clinopyroxene CrGe2LiO6 (space group P2_1/c) | r2SCAN | bulk modulus B0 111 GPa